First-principles data

tetragonal VO in No. 129, (001) surface, 13.4 Å film by DFT-PBEsol → surface energy 0.54 J/m²